Computed values

CuCmOTe (space group P4/nmm) | r²SCAN | mn* parallel to the (001) plane: 1.6 m_0 | c-axis electron effective mass: 1.4 m_0